DFT results

[a tunnelling model on r²SCAN (VASP, relaxed, spin orbit: False)] In_Si at the a-Ti₀.₅₀Si₀.₅₀/Si contact (sample 3, plane 1, site 1, neighbours: 4 Ti, 3 Si): log₁₀[ρ_c/(Ω cm²)] = -8.60